rev-vdW-DF2 predicts that NH3* on PhEt-covered Mo(110) (1.7 PhEt nm⁻²) (1.75 nm² cell, PhEt: ethylbenzene) (remark: the search may have missed a lower arrangement of the layer) has a shortest bond from adsorbate N to surface Mo of 2.31 Å and a longest N-H bond length within the adsorbate of 1.03 Å.

rev-vdW-DF2 predicts that adsorbed NO on Si-terminated Mo5Si3(110) has a shortest bond from adsorbate N to surface Mo of 1.98 Å, a shortest bond from adsorbate O to surface Si of 1.74 Å and a N-O bond length within the adsorbate of 1.42 Å.

rev-vdW-DF2 predicts that SiClN(CH3)2 adsorbed on Mo/Si-terminated tetragonal MoSi2(110) has a shortest bond from adsorbate N to surface Mo of 2.38 Å, a shortest bond from adsorbate Si to surface Si of 2.29 Å, a shortest bond from adsorbate Si to surface Mo of 2.86 Å, a C-N bond length within the adsorbate of 1.48 Å, a N-Si bond length within the adsorbate of 1.82 Å and a Si-Cl bond length within the adsorbate of 2.12 Å.